{"formula": "HfTe5", "sg": "Cmcm", "case": "-3% uniaxial strain along [100]", "xc": "PET-MAD-S 1.6+D3(BJ) (machine-learned potential)", "strain energy [meV per atom]": 5.971, "tension-positive uniaxial stress [GPa]": -1.959}
{"formula": "Ni2AuZn", "sg": "I4/mmm", "case": "-2.25% biaxial strain in the (001) plane, other dimensions held", "xc": "PET-OMat-S (machine-learned potential)", "strain energy [meV per atom]": 14.45, "mean in-plane stress (negative in compression) [GPa]": -8.226}
{"formula": "Ni4Cu3", "sg": "I4/mmm", "case": "+1.5% biaxial strain in the (001) plane", "xc": "EAM (force field)", "strain energy [meV per atom]": 2.382, "mean in-plane stress (negative in compression) [GPa]": 2.111}
{"formula": "V8Ta", "sg": "I4/mmm", "case": "-0.75% biaxial strain in the (001) plane", "xc": "MACE-MPA-0 (machine-learned potential)", "strain energy [meV per atom]": 1.243, "mean in-plane stress (negative in compression) [GPa]": -1.920}
{"formula": "β-mercuric sulfide", "sg": "F-43m", "case": "+0.75% biaxial strain in the (001) plane", "xc": "MACE-MPA-0 (machine-learned potential)", "strain energy [meV per atom]": 0.350, "mean in-plane stress (negative in compression) [GPa]": 0.276}
{"formula": "TaSbRh6", "sg": "P4/mmm", "case": "-3.6% uniaxial strain along [110]", "xc": "MACE-MPA-0 (machine-learned potential)", "strain energy [meV per atom]": 22.93, "tension-positive uniaxial stress [GPa]": -14.12}
{"formula": "HgMg2S2Te", "sg": "P3m1", "case": "+1% uniaxial strain along [0001]", "xc": "DFT-PBEsol", "strain energy [meV per atom]": 0.447, "tension-positive uniaxial stress [GPa]": 0.560}
{"formula": "Si2CN4", "sg": "Aea2", "case": "+1% uniaxial strain along [010], other dimensions held", "xc": "DFT (r2SCAN)", "strain energy [meV per atom]": 1.968, "tension-positive uniaxial stress [GPa]": 4.765}